crystal & case & functional & remark & C_Q(⁶⁷Zn) [MHz] \\
\hline
low-density amorphous InGaZnO$_4$ (4.75 g/cm³) & Zn atom (bonded to 4 O; 2.68 Å from the defect) at interstitial H (charge -1; as a hydroxyl; nearest metals Ga at 2.4 Å, In at 2.5 Å, Zn at 2.7 Å, In at 2.9 Å and In at 3.0 Å) & LAK on r²SCAN geometries & such values missed their lab check; a learned potential made the glass; metals trap two of the electrons, and in HSE06 such forms are almost never as stable as charge +1; the sign means little, as η is near 1 & 28.9 \\